Crystal	Symmetry	System	Method	Result
trigonal BaSrSi4	P-3m1	-	PBEsol	density of states N(E) averaged over approximately EF ± 0.2 eV 0.305 states/eV per atom
trigonal CdHgS2	P3m1	constrained to the CdHgSe2 lattice	PET-OMat-S+D3(BJ) (machine-learned potential)	Hill-averaged shear modulus GH 17.12 GPa; VRH-averaged elastic modulus E 42.82 GPa; C11 53.16 GPa; C12 20.25 GPa; C13 12.78 GPa; C33 59.66 GPa
Ba2ZrTiO6	P4/mmm	started as P4/mmm	PBEsol	formation enthalpy -3.29 eV per atom
CdZnTe2	Pmm2	+1.5% biaxial strain in the (001) plane, other dimensions held	PBE	electron effective mass m* 0.06 m_0